a-HfO2 with a surface OH coverage of 6.7 per nm², inhibitor layer of ethanol (bound by EtOH + OH* → C2H5O* + H2O), 1.19 nm² periodic slab, molecular surface concentration 0.8 nm⁻² by r²SCAN+rVV10 (remark: one patch of a glass that a learned potential made) → average oxygen–hafnium distance for the bonds that attach the adsorbate to the surface 2.02 Å, mean Bader charge of the largest adsorbed fragment of a molecule -0.69 e, inhibitor-induced change in the dipole moment of the cell, relative to the uninhibited surface, positive if its positive end points away from the surface -0.01 e Å